With r2SCAN, we obtain for Sr2PdPt3Ga4 [P-4m2, #115] an electronic density of states at the Fermi level N(E_F) of 0.46 per eV per atom.

With r2SCAN, we obtain for Mg6AuAl2 [P-62m, #189] an electronic density of states at the Fermi level N(E_F) of 0.38 per eV per atom.

Calculations on ScNiPt2 [I4/mmm] with r2SCAN yield an electronic density of states at the Fermi level N(E_F) of 0.69 per eV per atom.

With r2SCAN, we obtain for Ho2CoGa8 [P4/mmm, #123] an electronic density of states at the Fermi level N(E_F) of 0.32 per eV per atom.

With r²SCAN+U, we obtain for BiMn2OsO8 [Cmmm] an electronic density of states at the Fermi level N(E_F) of 0.20 per eV per atom.

With r2SCAN, we obtain for U2Fe12P7 [P-6] an electronic density of states at the Fermi level N(E_F) of 0.33 per eV per atom.

With r2SCAN, we obtain for ZrRhAu [P63/mmc] an electronic density of states at the Fermi level N(E_F) of 0.56 per eV per atom.

Calculations on Na2Cr2As2H [I4/mmm] with r2SCAN yield an electronic density of states at the Fermi level N(E_F) of 0.11 per eV per atom.

With r2SCAN, we obtain for HfCuAl5 [P4/mmm, #123] an electronic density of states at the Fermi level N(E_F) of 0.45 per eV per atom.

Calculations on Sc3MnRu4 [P4/mmm] with r2SCAN yield an electronic density of states at the Fermi level N(E_F) of 0.59 per eV per atom.

With r2SCAN, we obtain for Zr2CuAl [Amm2] an electronic density of states at the Fermi level N(E_F) of 1.05 per eV per atom.

With r2SCAN, we obtain for SrGaSi [Pmmm, #47] an electronic density of states at the Fermi level N(E_F) of 0.33 per eV per atom.

With r2SCAN, we obtain for Sc8IrGa2 [C2/m] an electronic density of states at the Fermi level N(E_F) of 0.44 per eV per atom.

With r²SCAN+rVV10, we obtain for PdGeTe4 [Cmc21, #36] an electronic density of states at the Fermi level N(E_F) of 0.33 per eV per atom.

With r2SCAN, we obtain for Nb6WMn [I4/mmm, #139] an electronic density of states at the Fermi level N(E_F) of 0.99 per eV per atom.

Calculations on V4Mo4Cr [I4/mmm, #139] with r2SCAN yield an electronic density of states at the Fermi level N(E_F) of 0.67 per eV per atom.